{"compound": "PdHf₂", "space_group": "Fd3̄m", "method": "optB86b-vdW", "average DOS within approximately ±0.4 eV of the Fermi level [states/eV per atom]": 1.083}